disordered RuO2/Ru(0001) with 3.8 OH nm⁻², a stand-in for ruthenium's native oxide, full inhibitor layer of pyridine (bound by pyridine → pyridine*), 1.57 nm² supercell, coverage of 1.9 molecules/nm² by r2SCAN+rVV10 (remark: one more molecule would fit; one patch of a glass that a learned potential made) → electronic work function (eWF) 3.25 eV
amorphous MoO3 with 4.1 × 10¹⁴ OH/cm² (model of Mo native oxide), reaction O-[C3H9Si]* + Ru(EtCp)2 → O-Ru(EtCp)* + [C3H9Si]EtCp (Ru(EtCp)2 = bis(ethylcyclopentadienyl)ruthenium) at a full inhibitor layer of (dimethylamino)trimethylsilane (bound by SiMe3(NMe2) + H* → SiC3H9* + C2H7N; 2.7 per nm²), less one molecule per cell,, 1.46 nm² surface unit cell, gas-phase pressure of 10 Pa by transition-state theory on HSE06-D3(BJ)//r2SCAN+rVV10 (remark: not checked against measurements; a lower path may exist; a structure isn't fully relaxed; from a constrained structure, not a true saddle; its electronic state is in doubt; one patch of a glass that a learned potential made; with estimated vibrations) → log10 of the forward rate constant from the adsorbed state (s⁻¹) at 250 °C -44.9
clean (0001) surface of ruthenium, reaction Ru(tmm)(CO)3 → Ru(tmm)(CO)2* + CO* (Ru(tmm)(CO)3 = tricarbonyl(trimethylenemethane)ruthenium) at a full inhibitor layer of pinacolborane (bound by HBpin → BC6H12O2* + ½ H2; 2.5 per nm²), simulation cell cross-section 1.57 nm² by r2SCAN+rVV10 (remark: not checked against measurements; the inhibitors move aside, over an unknown barrier; the top may be a constrained point on the way into the layer) → transition-state energy referenced to the reactants at infinite separation 2.42 eV, transition-state destabilization by the inhibitor (positive if raised), inhibited minus uninhibited surface at their respective best sites 6.36 eV
amorphous Al2O3 surface with 7.2 F atoms per nm², reaction HfCl4 → HfCl3* + Cl* at a full inhibitor layer of (dimethylamino)trimethylsilane (bound by SiMe3(NMe2) → SiMe3(NMe2)*; 0.9 per nm²), simulation cell cross-section 1.11 nm² by optB88-vdW//r2SCAN+rVV10 (remark: not checked against measurements; one patch of a glass that a learned potential made; the slab has a lower form) → reaction energy with the products still adsorbed, referenced to the separated reactants -1.37 eV
clean TiN(100), reaction [C4H9S]* + LaCp3 → C5H5* + [C4H9S]La(C5H5)2 (LaCp3 = tris(cyclopentadienyl)lanthanum) at a full inhibitor layer of butanethiol (bound by BuSH → C4H9S* + ½ H2; 5.6 per nm²), 1.78 nm² surface unit cell, gas-phase pressure of 10 Pa by transition-state theory on rev-vdW-DF2//r2SCAN+rVV10 (remark: not checked against measurements; an inhibitor lifts off the surface, over an unknown barrier; from a constrained structure, not a true saddle; the reference layer relaxed to a lower form; with estimated vibrations) → Arrhenius E_a of the reaction from the adsorbed state at 250 °C 4.80 eV, log10 of the forward rate constant from the adsorbed state (s⁻¹) at 250 °C -33.6, log10 γ (γ = reaction probability per collision) at 250 °C -46.2
clean (100) surface of copper, tricarbonyl(trimethylenemethane)ruthenium adsorbed on a full inhibitor layer of aniline (bound by aniline → C6H6N* + ½ H2; 3.9 per nm²), 1.01 nm² surface unit cell, gas-phase pressure of 10 Pa by transition-state theory on optB88-vdW//r2SCAN+rVV10 (remark: not checked against measurements; with estimated vibrations) → log10(equilibrium coverage) of the molecularly adsorbed species at 250 °C, as a fraction of sites and with reactions neglected -7.0
hydroxylated monoclinic ZrO2(-111), with 4.5 bridging OH per nm², reaction [C2H5O]* + MoCl5 → Cl* + [C2H5O]MoCl4 at a full inhibitor layer of ethanol (bound by EtOH + OH* → C2H5O* + H2O; 4.5 per nm²), 1.33 nm² cell, gas at 10 Pa by transition-state theory on rev-vdW-DF2//r2SCAN+rVV10 (remark: not checked against measurements; from a constrained structure, not a true saddle; in the adsorbed product the ligand only bridges to the surface; the top may be a constrained point on the way into the layer; with estimated vibrations) → log10 of the net rate per site in s⁻¹ at 250 °C, for this reaction in the absence of competing ones 1.2, log10 of the net rate per site in s⁻¹ at 400 °C, for this reaction in the absence of competing ones 0.8, log10 of the net rate per site in s⁻¹ at 550 °C, for this reaction in the absence of competing ones 0.5
bare W(110), reaction Mo(NtBu)2(NMe2)2 → Mo(NtBu)2(NMe2)* + NMe2* (Mo(NtBu)2(NMe2)2 = bis(tert-butylimido)bis(dimethylamido)molybdenum) at a full inhibitor layer of aniline (bound by aniline → C6H6N* + ½ H2; 2.7 per nm²), less one molecule per cell,, 1.48 nm² cell by r2SCAN+rVV10 (remark: an unconfirmed saddle) → atoms-in-molecules (AIM) charge of the reacting Mo atom at the transition state 1.90 e, atoms-in-molecules (AIM) charge of the reacting N atom at the transition state -1.20 e
amorphous SiO2 with a methylated surface, used as a model of SiOCH, having 2.8 Si-CH3 and 1.4 OH per square nanometer, reaction Ru(tmm)(CO)3 → Ru(tmm)(CO)2* + CO (Ru(tmm)(CO)3 = tricarbonyl(trimethylenemethane)ruthenium) at a full inhibitor layer of bis(dimethylamino)dimethylsilane (bound by SiMe2(NMe2)2 + H* → SiC4H12N* + C2H7N; 0.7 per nm²), 1.45 nm² surface unit cell, gas-phase pressure of 10 Pa by transition-state theory on ωB97M-V//r2SCAN+rVV10 (remark: not checked against measurements; a spectator ligand has slipped on or left its metal; from a constrained structure, not a true saddle; one patch of a glass that a learned potential made; the constraint may raise the top; the slab may have a lower form; the true top may be higher; with estimated vibrations) → log10 of the forward rate constant from the adsorbed state (s⁻¹) at 250 °C -8.1
amorphous WO3 with 4.1 OH per nm² (a model of tungsten's native oxide), MoO2Cl2 adsorbed on a full inhibitor layer of 3-hexyne (bound by hexyne + H* → C6H11*; 2.7 per nm²), 1.46 nm² cell, gas at 10 Pa by transition-state theory on r2SCAN+rVV10 (remark: not checked against measurements; one patch of a glass that a learned potential made; with estimated vibrations) → log10(equilibrium coverage) of the molecularly adsorbed species at 400 °C, as a fraction of sites and with reactions neglected -9.6
(0001) face of 4H-SiC with a single OH on every outermost silicon, reaction O-H* + Hf(MeCp)2Me(OMe) → O-Hf(MeCp)2(OMe)* + CH4 (Hf(MeCp)2Me(OMe) = methoxo(methyl)bis(methylcyclopentadienyl)hafnium), 0.98 nm² surface unit cell, gas-phase pressure of 10 Pa by transition-state theory on rev-vdW-DF2//r2SCAN+rVV10 (remark: not checked against measurements; on the hexagonally stacked one of this polytype's two terraces) → activation energy from the local Arrhenius slope for gaseous product desorption at 250 °C 0.06 eV, log10 of the rate coefficient for desorption of the gaseous product in s⁻¹ at 250 °C 12.8
β-Si3N4(0001) (surface groups per nm²: 6.0 Si-H, 6.0 NH), reaction N-H* + Ru(EtCp)2 → N-Ru(EtCp)* + EtCpH (Ru(EtCp)2 = bis(ethylcyclopentadienyl)ruthenium), 1.50 nm² surface unit cell, gas-phase pressure of 10 Pa by transition-state theory on HSE06-D3(BJ)//r2SCAN+rVV10 (remark: r2SCAN+rVV10 missed its lab check on sticking probabilities; other bonds change too; with estimated vibrations) → log10 of the net rate per site in s⁻¹ at 150 °C, for this reaction in the absence of competing ones -29.0, log10 of the net rate per site in s⁻¹ at 250 °C, for this reaction in the absence of competing ones -23.7, log10 of the net rate per site in s⁻¹ at 350 °C, for this reaction in the absence of competing ones -20.0, log10 of the net rate per site in s⁻¹ at 450 °C, for this reaction in the absence of competing ones -17.3